Simulation summary

LuSBr (space group Pmmn); r2SCAN and r2SCAN+rVV10; highest polar LO phonon frequency 348 cm-1
SrPbGeO4 (space group P212121); r2SCAN meta-GGA; highest polar LO phonon frequency 799 cm-1
RbTlF4 (space group Pbcm); r2SCAN meta-GGA (remark: has imaginary modes); highest polar LO phonon frequency 533 cm-1
AgAlGeSe4 (space group I-4); r2SCAN and r2SCAN+rVV10; highest polar LO phonon frequency 374 cm-1
Sr2LaGaO5 (space group Fmmm); r2SCAN meta-GGA; highest polar LO phonon frequency 740 cm-1
GaAlSb2 (space group P-4m2); r2SCAN and r2SCAN+rVV10; highest polar LO phonon frequency 340 cm-1
PbCl2-type europium(II) chloride; r2SCAN+rVV10 and HSE06; highest polar LO phonon frequency 246 cm-1
K2Fe(SO4)2·2H2O (space group P-1); r2SCAN+U and HSE06; highest polar LO phonon frequency 3628 cm-1
PtGeS4 (space group C2/m); r2SCAN and r2SCAN+rVV10; highest polar LO phonon frequency 354 cm-1
beryllium hypophosphite (space group P41212); r2SCAN and r2SCAN+rVV10; highest polar LO phonon frequency 2483 cm-1
Sn2WO5 (space group P21/c); r2SCAN and r2SCAN+rVV10; highest polar LO phonon frequency 945 cm-1
CsCu2Sc3Te6 (space group C2/m); r2SCAN and r2SCAN+rVV10; highest polar LO phonon frequency 265 cm-1
α-lithium hexafluoroaluminate; r2SCAN meta-GGA; highest polar LO phonon frequency 737 cm-1
Ag3NbTe4 (space group P-43m); r2SCAN and r2SCAN+rVV10; highest polar LO phonon frequency 236 cm-1
α-barium pentafluoroaluminate; r2SCAN meta-GGA; highest polar LO phonon frequency 734 cm-1
Mg6SnO8 (space group Fm-3m); r2SCAN meta-GGA; highest polar LO phonon frequency 694 cm-1
strontium metasilicate (space group P212121); r2SCAN meta-GGA; highest polar LO phonon frequency 1100 cm-1
SrCa2Se3 (space group P-3m1); r2SCAN and r2SCAN+rVV10; highest polar LO phonon frequency 259 cm-1
Sr2ScAlS5 (space group Cmc21); r2SCAN meta-GGA; highest polar LO phonon frequency 522 cm-1
Rb2NaMnO4 (space group P21/m); r2SCAN+U and HSE06; highest polar LO phonon frequency 861 cm-1
Ba2Bi2O2Te3 (space group C2/m); r2SCAN and r2SCAN+rVV10; highest polar LO phonon frequency 532 cm-1
zinc silicate phase II; r2SCAN meta-GGA; highest polar LO phonon frequency 991 cm-1
Pb3O2Br2 (space group Pnma); r2SCAN and r2SCAN+rVV10; highest polar LO phonon frequency 496 cm-1
K2NaCuF6 elpasolite; r2SCAN and HSE06; highest polar LO phonon frequency 561 cm-1
Ho2O2(CN2) (space group P-3m1); r2SCAN meta-GGA; highest polar LO phonon frequency 2233 cm-1
lithium aluminum layered double hydroxide chloride (space group P63/mcm); r2SCAN and r2SCAN+rVV10; highest polar LO phonon frequency 3713 cm-1
cobalt orthogermanate (space group R-3m); r2SCAN+U and PBEsol+U; highest polar LO phonon frequency 743 cm-1
SrBi2O4 (space group R-3m); r2SCAN and r2SCAN+rVV10; highest polar LO phonon frequency 696 cm-1
NH4CsF2 (space group Pnma); r2SCAN meta-GGA; highest polar LO phonon frequency 3269 cm-1
Ba2MnSe3 (space group Pnma); r2SCAN+rVV10 and HSE06; highest polar LO phonon frequency 237 cm-1
CuFeO(PO4) (space group Pnma); r2SCAN+U and HSE06; highest polar LO phonon frequency 1177 cm-1
BiSbSe3 (space group Pnma); r2SCAN and r2SCAN+rVV10; highest polar LO phonon frequency 207 cm-1